With transition-state theory on r²SCAN+rVV10 (no better than guessing on published processes), we obtain for the initial uptake of HfCl4 after the inhibitor (dimethylamino)trimethylsilane (100 Pa; a full layer wherever it stays) on bare Pt(111) as against amorphous SiO2 with 4.1 × 10¹⁴ OH/cm² (P_prec = 10 Pa) (remark: this method missed its lab check on sticking probabilities; first steps on ideal surfaces, not a film's selectivity; one patch of a glass that a learned potential made; the slab has a lower form; this approach missed its lab check on selectivity; uptake on Pt(111) is rough; uptake on SiO2 may be too high) a log10 of the uptake selectivity for Pt(111) over SiO2 (ratio of rates) at 150 °C of 9.6.